DFT results

vacant Ta site in amorphous Ta40W35Si25, mean value over the sites sampled / RPBE on r2SCAN geometries (remark: not checked against measurements; a learned potential made the glass; only 2 sites gave a value; sites were chosen for an easy hop of the host's atom) / E_form with bulk Ta as the reference 2.65 eV
CCO adsorbed on Ru(0001) precovered with 13.8 O per nm², 1.02 nm² cell / r2SCAN+rVV10//rev-vdW-DF2 (remark: the same calculation in rev-vdW-DF2 missed its lab check on clean surfaces) / energy of formation from CH4(g), H2O(g) and H2(g) 4.47 eV / ΔΔE_ads vs. clean surface (positive = weaker binding) 1.68 eV
O adatom on the Mo(110) surface with an initial Br areal density of 6.2 nm⁻², 1.12 nm² of surface per periodic cell / r2SCAN+rVV10//rev-vdW-DF2 (remark: the same calculation in rev-vdW-DF2 missed its lab check on clean surfaces) / formation energy referenced to gas-phase H2O and H2 -1.64 eV / ΔΔE_ads vs. clean surface (positive = weaker binding) 0.27 eV
Cu(111) with adsorbed SiCl3 / r2SCAN+rVV10//rev-vdW-DF2 (remark: the same calculation in rev-vdW-DF2 missed its lab check) / energy of formation from HCl(g), SiH4(g) and H2(g) -3.46 eV
Mo(CO)5 adsorbate on the silicon-terminated (112) face of tetragonal-phase MoSi2 / RPBE//rev-vdW-DF2 (remark: the same calculation in rev-vdW-DF2 missed its lab check) / reaction energy to form it from solid molybdenum and gaseous CH4, H2O and H2 9.77 eV
an O vacancy in amorphous In-Ga oxide (In:Ga = 1:2), mean over sites, Fermi level at the conduction band minimum, against ½O2 / r²SCAN (remark: a learned potential made the glass; not checked against measurements; some of its traps are shallow in r2SCAN, and may ionise in a larger cell) / formation energy in charge state 0 3.83 eV
fluorine-on-oxygen substitutional defect in InGaZnO4 (amorphous, low density, 4.75 g/cm³), O site with Zn–O = 2.06 Å and In–O = 2.07, 2.09 Å before defect formation, EF = E_CBM, chemical potentials from ½F2 and ½O2 / HISS (remark: a learned potential made the glass; not checked against measurements; one site in one model) / formation energy in charge state +1 -0.72 eV / formation energy in charge state -1 -1.30 eV
substitutional nitrogen impurity (N_O) in amorphous In-Ga-Zn-O of composition In:Ga:Zn = 4:1:1, O site originally coordinated by Zn (2.02 Å) and three In (2.16, 2.16, 2.39 Å), EF at the CBM, referenced to ½N2 and ½O2 / HSE06 (remark: a learned potential made the glass; not checked against measurements, and a related check on crystals missed; a single hole may be bound too weakly; one site in one model) / formation energy in charge state 0 4.72 eV
CHOH on CO-precovered Rh(111) (6.0 CO/nm²), 1.01 nm² of surface per periodic cell / r2SCAN+rVV10//rev-vdW-DF2 (remark: the same calculation in rev-vdW-DF2 missed its lab check on clean surfaces; the slab's lower magnetic state isn't used) / energy of formation from CH4(g), H2O(g) and H2(g) 1.01 eV / ΔΔE_ads vs. clean surface (positive = weaker binding) -0.27 eV
oxygen interstitial (O_i) in a-In-Ga-Zn-O with In:Ga:Zn = 1:4:1, at a site where it rests at charge 0 as a peroxide ion, with O bonded to Ga at 2.06 Å, In at 2.26 Å, Zn at 2.29 Å, and O bonded to Ga at 1.97 Å, In at 2.17 Å, Fermi level at the conduction band minimum, against ½O2 / r²SCAN (remark: a learned potential made the glass; not checked against measurements, and a related check on crystals missed; a single hole may be bound too weakly; one site in one model) / formation energy in charge state -1 0.39 eV
single W vacancy at the bcc-W(211) surface, extended 165-site supercell, bulk-truncated surface / PBEsol (remark: not checked against measurements) / energy of formation relative to the bulk 1.12 eV
AlH(CH3)2Cl(ads) on Al3Ti(110) with Al termination / rev-vdW-DF2 (remark: this method missed its lab check) / reaction energy to form it from solid aluminum and gaseous CH4, HCl and H2 -1.24 eV
oxygen interstitial defect in a-In-Ga-O, In/Ga = 3/1, site geometry at q = 0: peroxide, O(1)–In 2.09, 2.23 Å, O(2)–In 2.20, 2.22 Å, EF = EC, ½O2 reference / r²SCAN (remark: a learned potential made the glass; not checked against measurements, and a related check on crystals missed; a single hole may be bound too weakly; one site in one model) / formation energy in charge state -1 0.67 eV
molecular O2 trapped interstitially in an amorphous In/Ga/Zn oxide, In:Ga:Zn = 2:1:3, at a site beside a void where it rests at charge 0 as a triplet O2 molecule, with O bonded to Zn at 2.29 Å, and O bonded to In at 2.55 Å, Fermi level at the conduction band minimum, against O2 gas / HSE06 (relaxed in HSE06) (remark: a learned potential made the glass; not checked against measurements, and a related check on crystals missed; without dispersion; one site in one model) / formation energy in charge state 0 2.55 eV / formation energy in charge state -1 1.42 eV
Mo(NH2)(HF) bound to the (001) face of β-Mo2N terminated by both molybdenum and nitrogen / r2SCAN+rVV10//rev-vdW-DF2 (remark: the same calculation in rev-vdW-DF2 missed its lab check; some starts fell apart, so it may be short-lived) / reaction energy to form it from solid molybdenum and gaseous HF, NH3 and H2 -0.13 eV
CH3C(CH2)C(CH3)CH3 adsorbed on Al-terminated RuAl(100) / rev-vdW-DF2 (remark: this method missed its lab check) / formation energy referenced to gas-phase CH4 and H2 3.68 eV
fluorine interstitial defect in a-In-Zn-O, In/Zn = 1/1, site occupied as fluoride at defect charge -1, F sitting 2.07 and 2.50 Å from two Zn cations and 2.27 Å from one In, electron chemical potential at the CBM, ½F2 reference state / HISS (remark: a learned potential made the glass; not checked against measurements; one site in one model) / formation energy in charge state -1 -3.51 eV
Ti(HBr)NBr3 adsorbed on N/Ti-terminated TiN(100) / RPBE//rev-vdW-DF2 (remark: the same calculation in rev-vdW-DF2 missed its lab check) / reaction energy to form it from solid titanium and gaseous HBr, NH3 and H2 -4.93 eV
interstitial O in amorphous In-Ga-Zn oxide (In:Ga:Zn = 5:1:3), at a site where it rests at charge 0 as a peroxide ion, with O bonded to Ga at 2.03 Å, Zn at 2.14 Å, In at 2.37 Å, and O bonded to Zn at 2.13 Å, Zn at 2.21 Å, In at 2.31 Å, Fermi level at the conduction band minimum, against ½O2 / r²SCAN (remark: a learned potential made the glass; not checked against measurements, and a related check on crystals missed; a single hole may be bound too weakly; one site in one model) / formation energy in charge state -1 0.07 eV
Ni(CH2CHCH2)Cp adsorbed on Si-terminated NiSi2(111) / rev-vdW-DF2 (remark: this method missed its lab check) / formation energy (against Ni(CH2CHCH2)Cp(g)) -1.72 eV / formation energy E_f with respect to solid nickel and gaseous CH4 and H2 8.09 eV
amorphous Ga2O3 with one added water molecule (intact or forming two hydroxyl groups), at a site beside a void where it rests at charge 0 as two hydroxyls, with O bonded to Ga at 1.93 Å, Ga at 2.07 Å, Ga at 2.23 Å, and O bonded to Ga at 1.98 Å, Ga at 2.05 Å, Fermi level at the conduction band minimum, against water vapour / DD-PBE0 (remark: a learned potential made the glass; not checked against measurements, and a related check on crystals missed; without dispersion; one site in one model) / formation energy in charge state 0 -0.74 eV
SiH2OCH(CH3)2 adsorbed on Si-terminated C49-TiSi2(021) (axes a < c < b) / r2SCAN+rVV10//rev-vdW-DF2 (remark: the same calculation in rev-vdW-DF2 missed its lab check) / formation energy relative to CH4(g), H2O(g), SiH4(g) and H2(g) 0.43 eV
fluorine interstitial defect in a-Ga-Zn-O, Ga/Zn = 2/1, site of a twofold-coordinated fluoride anion at charge -1, F–Ga and F–Zn distances of 1.91 and 1.96 Å respectively, Fermi energy at the conduction band edge, with respect to ½F2 / HISS (remark: a learned potential made the glass; not checked against measurements; one site in one model) / formation energy in charge state -1 -3.69 eV
Ir(111) with adsorbed CH3NC / rev-vdW-DF2 (remark: this method missed its lab check) / energy of formation from CH4(g), NH3(g) and H2(g) 2.07 eV
C2H5(ads) on NbSi2(10-12) with Si termination / rev-vdW-DF2 (remark: this method missed its lab check) / formation energy referenced to gas-phase CH4 and H2 0.52 eV
VN in P-6m2, neutral V vacancy, rich limits set by the pure elements or spontaneous vacancies, ignoring other compounds / RPBE on r2SCAN geometries (remark: not checked against measurements) / E_f (V-rich) 4.03 eV / E_f (N-rich) 2.08 eV
O2 interstitial in amorphous Ga-Zn oxide with a cation ratio of Ga:Zn = 1:2, site next to a void, relaxing at q = 0 to triplet O2 with no O–metal bonds, Fermi level at the CBM, referenced to gas-phase O2 / r²SCAN (remark: a learned potential made the glass; not checked against measurements, and a related check on crystals missed; without dispersion; one site in one model) / formation energy in charge state 0 -0.04 eV
Al(CH3CH(CH3)O)(N(CH3)2) adsorbed on Al-terminated γ-TiAl(110) / r2SCAN+rVV10//rev-vdW-DF2 (remark: the same calculation in rev-vdW-DF2 missed its lab check; the slab's lower magnetic state isn't used) / formation energy (reference states: Al(s), CH4(g), H2O(g), NH3(g), H2(g)) 1.13 eV
Ni(111) with adsorbed CH3C(CH3)N / optB88-vdW//rev-vdW-DF2 (remark: the same calculation in rev-vdW-DF2 missed its lab check) / energy of formation from CH4(g), NH3(g) and H2(g) 1.69 eV
SiClOC(CH3)(CHC(CH3)(O)) adsorbed on Sc/Si-terminated ScSi(010) (axes c < a < b) / r2SCAN+rVV10//rev-vdW-DF2 (remark: the same calculation in rev-vdW-DF2 missed its lab check; the program warned about an electronic state) / ΔEf (references: CH4(g), H2O(g), SiH4(g), HCl(g), H2(g)) 1.33 eV
fluorine interstitial (F_i) in a-In-Ga-Zn-O with In:Ga:Zn = 4:2:3, averaged across sites, EF at the CBM, relative to half the F2 energy / HSE06 (relaxed in HSE06) (remark: a learned potential made the glass; not checked against measurements) / formation energy in charge state -1 -3.15 eV
substitutional nitrogen impurity (N_O) in amorphous In-Ga-Zn-O of composition In:Ga:Zn = 10:1:1, site: O, original coordination: 2 Ga (1.84, 1.86 Å) + 1 Zn (1.94 Å), Fermi level: CBM, reference states: ½N2 and ½O2 / DD-PBE0 (remark: a learned potential made the glass; not checked against measurements, and a related check on crystals missed; one site in one model; includes a lasting rearrangement of the glass) / formation energy in charge state +1 4.46 eV / formation energy in charge state -1 3.88 eV